First-principles data

When SrGa2Se2S2 (Fddd) is calculated with HSE06 hybrid DFT, the computed band gap is 3.30 eV.
We ran r2SCAN meta-GGA on Fe2Al (P-3m1) and found that its bulk modulus is 155 GPa.
We ran Boltzmann equation in r2SCAN on ScAlCO (R-3m) (temperature: 300, grain: 20) and found that its mean lattice thermal conductivity at 300 K by the Boltzmann equation in r2SCAN is 17.38 W/(m K), its lattice thermal conductivity in its worst direction at 300 K by the Boltzmann equation in r2SCAN is 17.10 W/(m K), its ratio of the best direction's lattice thermal conductivity to the worst's at 300 K by the Boltzmann equation in r2SCAN is 1.02, its mean width of the phonons, as a share of their frequency, at 300 K by the Boltzmann equation in r2SCAN is 1.77 %, its share of the lattice thermal conductivity that is tunnelling between modes at 300 K by the Boltzmann equation in r2SCAN is 1.78 % and its mean lattice thermal conductivity in r2SCAN at 300 K in grains of 20 nm is 6.03 W/(m K).
When SrMn2O(PO4)2 (C2) is calculated with r2SCAN+U (remark: the magnetic order is undecided), the largest atomic moment is 3.26 μB, the magnetisation is 0.53 T and the lead of parallel spins over the best other order is 0.0 meV per magnetic atom.
When Sc2(CN2)3 (R-3c) is calculated with the Bethe-Salpeter equation for an X-ray absorption spectrum (on r2SCAN's bands), the cross-section at the first peak of the N K edge by the Bethe-Salpeter equation is 2.57 Mb.
When NbVP (Pnma) is calculated with r2SCAN meta-GGA, the formation energy is -0.99 eV/atom.
We ran r2SCAN+rVV10 on TlPbPS4 (Pnma) and found that its density is 5.42 g/cm³, its energy above competing phases is -24 meV/atom and its cohesive energy is 3.58 eV/atom. When TlPbPS4 (Pnma) is measured, the density is 5.405 g/cm³ (orthorhombic, X-ray density).
We ran r2SCAN meta-GGA on Sc2IrGa (P4/mmm) and found that its formation energy is -0.89 eV/atom.
We ran r2SCAN meta-GGA on GaAsO4 (C222_1) and found that its computed band gap is 4.16 eV.
We ran r2SCAN+D4 on a (0001) slab of Sb3AsTe6 (R3m) and found that its surface energy is 0.14 J/m2.
We ran r2SCAN+U on Sm2MgTiO6 (P2_1/c) and found that its volume is 11.7 Å³/atom.
We ran Ziman's formula (on r2SCAN's electron-phonon coupling, with PBEsol's spin-orbit correction) on Sc2SbS (R-3m) (spin-orbit: if heavy) and found that its rise of the phonon-limited resistivity with temperature at 300 K is 0.371 % per K.